## the (11-25)[1-100] symmetric tilt grain boundary in hcp Ti
LDA + Landauer transport results
remark: the same calculation in r2SCAN missed its lab check; a lower structure may exist; may depend on the cell's size; its magnetic state is unsure
specific resistance: 3.45 fΩ m²
mean electron reflection probability: 70.6 %
Landauer conductance per area: 0.2045 ×10¹⁵ S/m²

## the L10 TiAl(101) / 7 atomic planes of Ta-terminated rock-salt TaN(111) / L10 TiAl(101) junction, listed from the bottom up, matched at 8:13:8 surface cells, strained by up to 1.2%, each crystal's close-packed rows turned from the last one's by 14° then 14°, the two leads aligned
PBEsol + Landauer transport results
remark: the same calculation in r2SCAN missed its lab check on sharp joins of pure metals; an idealized interface; its magnetic state is unsure
specific resistance: 2.47 fΩ m²
mean electron reflection probability: 68.3 %
Landauer conductance per area: 0.2771 ×10¹⁵ S/m²

## the Al-terminated θ-CuAl2(110) / 3.3 C atoms per nm² / Al2-terminated θ-CuAl2(110) junction, listed from the bottom up, close-packed rows parallel
PBEsol + Landauer transport results
remark: the same calculation in r2SCAN missed its lab check on sharp joins of pure metals; an idealized interface
specific resistance: 0.735 fΩ m²
mean electron reflection probability: 40.4 %
Landauer conductance per area: 0.5499 ×10¹⁵ S/m²

## interface between hcp Os(0001) and bcc Mo(110), sequence from the lowest layer up, 15:14 near-coincidence of surface cells, strains within 0.7%, 11° rotation between one crystal's close-packed rows and the next's
PBEsol + Landauer transport results
remark: the same calculation in r2SCAN missed its lab check; an idealized interface
specific resistance: 0.891 fΩ m²
mean electron reflection probability (incident from the lower Os): 57.9 %
mean electron reflection probability (incident from the upper Mo): 49.9 %
Landauer conductance per area: 0.6046 ×10¹⁵ S/m²

## hcp Ru(0001)/45.6 O atoms per nm²/hcp Ru(0001) junction, from bottom to top, no twist between close-packed directions
LDA + Landauer transport results
remark: the same calculation in r2SCAN missed its lab check on sharp joins of pure metals; an idealized interface; its magnetic state is unsure; a lower structure may exist
specific resistance: 3.01 fΩ m²
mean electron reflection probability: 83.6 %
Landauer conductance per area: 0.2780 ×10¹⁵ S/m²

## W/O/W sandwich with bcc (110) leads and an O coverage of 15.8 atoms/nm², from bottom to top, no twist between close-packed directions
PBEsol + Landauer transport results
remark: the same calculation in r2SCAN missed its lab check on sharp joins of pure metals; an idealized interface
specific resistance: 4.32 fΩ m²
mean electron reflection probability: 79.3 %
Landauer conductance per area: 0.1838 ×10¹⁵ S/m²

## bcc Mo(001) / Si-terminated C11b MoSi2(001) junction, listed bottom to top, strain ≤ 0.8%, close-packed rows parallel
r2SCAN + Landauer transport results
remark: this method missed its lab check on sharp joins of pure metals; an idealized interface; may not be converged; sensitive to the cell, as the crystal has few channels; it has moments that may be an artifact
specific resistance: 9.76 fΩ m²
mean electron reflection probability (incident from the lower Mo): 94.3 %
mean electron reflection probability (incident from the upper MoSi2): 44.0 %
Landauer conductance per area: 0.07086 ×10¹⁵ S/m²

## the Σ55 (9-52)[11-2] symmetric tilt grain boundary in bcc Ta
LAK + Landauer transport results
remark: the same calculation in r2SCAN missed its lab check; may depend on the cell's size
specific resistance: 1.26 fΩ m²
mean electron reflection probability: 67.4 %
Landauer conductance per area: 0.5372 ×10¹⁵ S/m²

## Σ27 (552)[1-10] symmetric tilt grain boundary in CsCl-type IrAl
PBEsol + SOC + Landauer transport results
remark: the same calculation in r2SCAN missed its lab check on pure metals' clean boundaries; a lower structure may exist; may not be converged
specific resistance: 11.5 fΩ m²
mean electron reflection probability: 77.9 %
Landauer conductance per area: 0.06769 ×10¹⁵ S/m²

## [010]-tilt symmetric (105) grain boundary in MoSi₂ (C11b structure)
r2SCAN + Landauer transport results
remark: this method missed its lab check on pure metals' clean boundaries; sensitive to the cell, as the crystal has few channels; may not be converged
specific resistance: 12.6 fΩ m²
mean electron reflection probability: 63.1 %
Landauer conductance per area: 0.05018 ×10¹⁵ S/m²

## bcc Mo(110) / 7 atomic planes of Ta-terminated rock-salt TaN(111) / fcc Cu(111) junction, stack listed bottom to top, 10:9:12 surface unit cells, maximum strain 3.8%, twist between close-packed rows of successive crystals 0° then 29°
LAK + Landauer transport results
remark: the same calculation in r2SCAN missed its lab check on sharp joins of pure metals; an idealized interface; a lower structure may exist
specific resistance: 3.05 fΩ m²
mean electron reflection probability (incident from the lower Mo): 77.1 %
mean electron reflection probability (incident from the upper Cu): 77.2 %
Landauer conductance per area: 0.2527 ×10¹⁵ S/m²

## Σ15 (5-12)[11-2] symmetric tilt grain boundary in CsCl-type NiAl
PBEsol + Landauer transport results
remark: the same calculation in r2SCAN missed its lab check on pure metals' clean boundaries
specific resistance: 0.531 fΩ m²
mean electron reflection probability: 35.1 %
Landauer conductance per area: 0.6606 ×10¹⁵ S/m²

## the fcc Cu(111) / 12 H atoms per nm² / fcc Cu(111) junction, listed from the bottom up, close-packed rows parallel, the two leads aligned
r2SCAN + Landauer transport results
remark: this method missed its lab check on sharp joins of pure metals; an idealized interface
specific resistance: 0.268 fΩ m²
mean electron reflection probability: 23.0 %
Landauer conductance per area: 0.8588 ×10¹⁵ S/m²

## the asymmetric 51.7° grain boundary (6 -8 5)/(2 0 -1) (Σ25) in fcc Ir
LAK + Landauer transport results
remark: the same calculation in r2SCAN missed its lab check
specific resistance: 0.637 fΩ m²
mean electron reflection probability (incident from the (6 -8 5) grain): 54.1 %
mean electron reflection probability (incident from the (2 0 -1) grain): 56.8 %
Landauer conductance per area: 0.8711 ×10¹⁵ S/m²

## Si-terminated fluorite NiSi2(111) / about 10 Å of melt-quenched TiN / Si-terminated fluorite NiSi2(111) junction, lowest-energy of 3 small cells, bottom to top, close-packed rows parallel, twin-related leads
r2SCAN + Landauer transport results
remark: this method missed its lab check on sharp joins of pure metals; a learned potential made the glass
specific resistance: 9.07 fΩ m²
mean electron reflection probability: 83.7 %
Landauer conductance per area: 0.09231 ×10¹⁵ S/m²

## symmetric tilt boundary on the (101̄1) plane of hcp hafnium, rotation axis [12̄10]
PBEsol + SOC + Landauer transport results
remark: the same calculation in r2SCAN missed its lab check
specific resistance: 1.93 fΩ m²
mean electron reflection probability: 50.2 %
Landauer conductance per area: 0.2603 ×10¹⁵ S/m²

## TiSi₂ (C54) (122) twin boundary, in the a<b<c setting
LAK + Landauer transport results
remark: the same calculation in r2SCAN missed its lab check on pure metals' clean boundaries
specific resistance: 1.65 fΩ m²
mean electron reflection probability: 51.1 %
Landauer conductance per area: 0.3094 ×10¹⁵ S/m²

## Σ19 (32-50) twin boundary in WC-type WC
PBEsol + Landauer transport results
remark: the same calculation in r2SCAN missed its lab check on pure metals' clean boundaries
specific resistance: 10.0 fΩ m²
mean electron reflection probability: 75.1 %
Landauer conductance per area: 0.07481 ×10¹⁵ S/m²

## MnP-type NiSi(010) / about 10 Å of melt-quenched TiN / MnP-type NiSi(010) junction, 3 small samples computed, value for the lowest in energy, bottom layer written first and top layer last, close-packed atomic rows parallel
PBEsol + Landauer transport results
remark: the same calculation in r2SCAN missed its lab check on sharp joins of pure metals; a learned potential made the glass
specific resistance: 5.74 fΩ m²
mean electron reflection probability: 76.8 %
Landauer conductance per area: 0.1338 ×10¹⁵ S/m²

## the antiphase boundary on (1 0 0) with displacement vector 1/3[0 0 1] in C11b WSi2
PBEsol + SOC + Landauer transport results
remark: the same calculation in r2SCAN missed its lab check on pure metals' clean boundaries; sensitive to the cell, as the crystal has few channels
specific resistance: 8.56 fΩ m²
mean electron reflection probability: 52.9 %
Landauer conductance per area: 0.06180 ×10¹⁵ S/m²

## (426̄3) twin GB in MoP (WC prototype)
PBEsol + Landauer transport results
remark: the same calculation in r2SCAN missed its lab check on pure metals' clean boundaries
specific resistance: 2.45 fΩ m²
mean electron reflection probability: 61.8 %
Landauer conductance per area: 0.2522 ×10¹⁵ S/m²

## Ru/Ir interphase boundary with (0001)_hcp and (111)_fcc contact planes, the lowest in energy of 3 small samples, listed from the bottom up, strained by up to 0.3%, close-packed rows parallel, with about 25% of the atoms exchanged at random between the two interfacial planes
r2SCAN + Landauer transport results
remark: this method missed its lab check on sharp joins of pure metals; the mixing is imposed, and needn't be stable
specific resistance: 0.310 fΩ m²
mean electron reflection probability (incident from the lower Ru): 31.8 %
mean electron reflection probability (incident from the upper Ir): 39.5 %
Landauer conductance per area: 1.150 ×10¹⁵ S/m²

## hcp Ru(0001) / B20 CoSi(001) junction, sequence from the lowest layer up, 15:5 near-coincidence of surface cells, strains within 1.2%, 3° rotation between one crystal's close-packed rows and the next's
LDA + Landauer transport results
remark: the same calculation in r2SCAN missed its lab check on sharp joins of pure metals; an idealized interface; sensitive to the cell, as the crystal has few channels; its magnetic state is unsure
specific resistance: 17.4 fΩ m²
mean electron reflection probability (incident from the lower Ru): 97.5 %
mean electron reflection probability (incident from the upper CoSi): 46.4 %
Landauer conductance per area: 0.04145 ×10¹⁵ S/m²

## ScAl (CsCl type) (1 0 0) APB, Sc-rich, displacement vector 1/2[1 1̄ 1]
PBEsol + Landauer transport results
remark: the same calculation in r2SCAN missed its lab check on pure metals' clean boundaries; without spin, though a magnetic state lies lower
specific resistance: 3.40 fΩ m²
mean electron reflection probability: 56.1 %
Landauer conductance per area: 0.1650 ×10¹⁵ S/m²

## Σ3 (110) twist grain boundary in CsCl-type RuAl
PBEsol + Landauer transport results
remark: the same calculation in r2SCAN missed its lab check on pure metals' clean boundaries
specific resistance: 0.986 fΩ m²
mean electron reflection probability: 57.4 %
Landauer conductance per area: 0.5821 ×10¹⁵ S/m²

## Σ7 (321)[-111] symmetric tilt grain boundary in rock-salt ZrN
r2SCAN + Landauer transport results
remark: this method missed its lab check on pure metals' clean boundaries; may not be converged
specific resistance: 1.16 fΩ m²
mean electron reflection probability: 56.9 %
Landauer conductance per area: 0.4899 ×10¹⁵ S/m²

## fcc Rh(111) / 6 atomic planes of Ta-terminated anti-CdI2-type Ta2N(0001) / fcc Rh(111) junction, layers given from bottom to top, coincidence supercell of 4:3:4 surface cells, strain ≤ 0.6%, close-packed directions rotated by 30° then 30° from one crystal to the next, both leads in the same orientation
LAK + Landauer transport results
remark: the same calculation in r2SCAN missed its lab check on sharp joins of pure metals; an idealized interface
specific resistance: 1.33 fΩ m²
mean electron reflection probability: 74.8 %
Landauer conductance per area: 0.5615 ×10¹⁵ S/m²

## Σ59 (3 3 10)[1-10] symmetric tilt grain boundary in bcc Mo
r2SCAN + Landauer transport results
remark: this method missed its lab check; may not be converged
specific resistance: 0.934 fΩ m²
mean electron reflection probability: 53.4 %
Landauer conductance per area: 0.5715 ×10¹⁵ S/m²

## fcc Cu(111) / 4 atomic planes of fcc Rh(111) / fcc Cu(111) junction, lowest layer first, largest strain 3.9%, close-packed atomic rows parallel, two aligned leads
r2SCAN + Landauer transport results
remark: this method missed its lab check on sharp joins of pure metals; an idealized interface
specific resistance: 0.265 fΩ m²
mean electron reflection probability: 22.7 %
Landauer conductance per area: 0.8568 ×10¹⁵ S/m²

## Ta (bcc)/Rh (fcc) heterojunction with (110)/(111) interface planes, sequence from the lowest layer up, 9:11 near-coincidence of surface cells, strains within 0.3%, 5° rotation between one crystal's close-packed rows and the next's
PBEsol + Landauer transport results
remark: the same calculation in r2SCAN missed its lab check; an idealized interface
specific resistance: 0.789 fΩ m²
mean electron reflection probability (incident from the lower Ta): 56.3 %
mean electron reflection probability (incident from the upper Rh): 64.9 %
Landauer conductance per area: 0.7684 ×10¹⁵ S/m²

## Ni-rich antiphase boundary on (1 1 1) with displacement vector 1/2[1 0 0] in fluorite NiSi2
LAK + Landauer transport results
remark: the same calculation in r2SCAN missed its lab check on pure metals' clean boundaries
specific resistance: 0.537 fΩ m²
mean electron reflection probability: 22.9 %
Landauer conductance per area: 0.4258 ×10¹⁵ S/m²

## bcc W(110) / C2/m CuAl(010) junction, sequence from the lowest layer up, 19:2 near-coincidence of surface cells, strains within 0.4%, 2° rotation between one crystal's close-packed rows and the next's
LAK + Landauer transport results
remark: the same calculation in r2SCAN missed its lab check on sharp joins of pure metals; an idealized interface
specific resistance: 3.26 fΩ m²
mean electron reflection probability (incident from the lower W): 70.2 %
mean electron reflection probability (incident from the upper CuAl): 66.5 %
Landauer conductance per area: 0.2099 ×10¹⁵ S/m²